{"formula": "hexagonal MnPtGa", "xc": "r²SCAN", "shear modulus [GPa]": 48, "modulus of elasticity [GPa]": 129}
{"formula": "orthorhombic Cu2 Ga1 O4", "sg": "Imma", "xc": "r2SCAN+U", "magnetic moment [Bohr magnetons per atom]": 0.00}